We ran PBE0-D3(BJ)//ωB97X-D3(BJ) on the gas-phase ligand-exchange reaction RhCl(CO)2 + AlH3 → RhH(CO)2 + AlH2Cl (remark: not checked against measurements) and found that its singlet TS enthalpy at 298 K with respect to the isolated reactants (step 2 of 2) is -206.3 kJ mol⁻¹. We ran RPBE//r2SCAN+rVV10 on TiCl4 adsorbed on bare Ru(0001) (1.01 nm² cell) (remark: not checked against measurements) and found that its molecular adsorption energy (negative if bound) is -0.90 eV. When the reaction NbBr5(g) + 2 SiHCl3(g) + 9/2 H2(g) → NbSi2(s) + 5 HBr(g) + 6 HCl(g) is calculated with RPBE//rev-vdW-DF2 (remark: this method missed its lab check, putting depositions too far uphill), the electronic energy change of the reaction, ΔE is 6.11 eV, the reaction free energy ΔG(T = 200 °C, pi = 1 bar for each gas) is 3.64 eV, the reaction free energy ΔG(T = 300 °C, pi = 1 bar for each gas) is 3.14 eV and the reaction free energy ΔG(T = 400 °C, pi = 1 bar for each gas) is 2.66 eV. We ran CCSD(T)//ωB97X-D3(BJ) on dissociative electron ionisation of isolated CoCl2(NH3) (products: CoCl2, NH3⁺, 2 e⁻) (remark: not checked against measurements) and found that its thermochemical threshold at 0 K is 11.27 eV.